Task: estimate the DFT-PBEsol result for ScTiAu2 (space group P4/mmm).
Answer: ħω_p,ab 4.867 eV, unscreened plasma frequency along c 3.290 eV, (ρλ)_avg over directions 9.727 10⁻¹⁶ Ω m², in-plane ρλ product 8.177 10⁻¹⁶ Ω m², c-axis resistivity–mean free path product 15.67 10⁻¹⁶ Ω m² and Voigt-Reuss-Hill Poisson ratio ν_VRH 0.379

Q: What does DFT-r2SCAN give for SrMg3Cd2 (space group P6/mmm) (remark: doubtful)?
A: The ħω_p,ab is 5.050 eV and the in-plane ρλ product is 14.42 10⁻¹⁶ Ω m².

Q: What does BEEF-vdW give for Y2PdRh (space group P4/mmm) (remark: doubtful)?
A: The ħω_p,ab is 5.135 eV.

Q: What does DFT-PBEsol give for Zr2Si (space group P63/mmc) (remark: doubtful)?
A: The ħω_p,ab is 1.879 eV, the in-plane ρλ product is 53.74 10⁻¹⁶ Ω m² and the c-axis resistivity–mean free path product is 18.91 10⁻¹⁶ Ω m².

Q: What does DFT-r2SCAN give for YAlSi (space group P-6m2) (remark: doubtful)?
A: The ħω_p,ab is 2.106 eV, the unscreened plasma frequency along c is 1.933 eV and the c-axis resistivity–mean free path product is 71.05 10⁻¹⁶ Ω m².

Task: estimate the DFT-r2SCAN result for In3Te (space group R-3m) (remark: doubtful).
Answer: ħω_p,ab 5.845 eV

Q: What does DFT-PBEsol give for SrPt3Al2 (space group P6/mmm) (remark: doubtful)?
A: The ħω_p,ab is 3.189 eV.

Q: What does DFT-PBEsol give for YAlGe (space group P-6m2) (remark: doubtful)?
A: The ħω_p,ab is 2.389 eV and the c-axis resistivity–mean free path product is 49.76 10⁻¹⁶ Ω m².

Task: estimate the DFT-PBEsol result for ordered YTaGe0.5Si0.5 (space group P4mm) (remark: doubtful).
Answer: ħω_p,ab 3.159 eV

Task: estimate the DFT-PBEsol result for Au2InZn3 (space group P-4m2).
Answer: ħω_p,ab 8.204 eV, unscreened plasma frequency along c 7.521 eV, (ρλ)_avg over directions 9.314 10⁻¹⁶ Ω m², in-plane ρλ product 8.918 10⁻¹⁶ Ω m², c-axis resistivity–mean free path product 10.22 10⁻¹⁶ Ω m² and G_VRH 4.27 GPa

Q: What does DFT-PBEsol give for HfGaAl (space group P4/nmm) (remark: doubtful)?
A: The ħω_p,ab is 3.829 eV.